DFT results

| compound | space group | functional | calculated band gap [eV] | observed |
|---|---|---|---|---|
| ZnGaAlS4 | I-4 | HSE | 4.13 | - |
| ScAuAl | P6̄2c, #190 | r²SCAN | 0.00 | - |
| Sr2Ir2O7 | Fd-3m | r²SCAN | 0.00 | - |
| Mn3Fe8Si5 | Pm-3m | r²SCAN | 0.00 | - |
| Zn₂Ti₃O₈ | P6₃mc, #186 | HSE | 4.04 | - |
| Mn₅Fe | P3̄m1, #164 | r²SCAN | 0.00 | - |
| Tl3SbO4 | P63 | r2SCAN+rVV10 | 2.31 | - |
| corundum-type In₂S₃ | - | HSE | 1.39 | In2S3 (I41/amd): band gap = 2.1 eV |